First-principles data

Sn5C3 (P-43m), Ga at the Sn position (GaSn) (4-fold site), substituted fraction x = 1/20
functional: optB88-vdW
remark: doubtful
density of states within about 0.4 eV of the Fermi energy: 0.244 states/eV per atom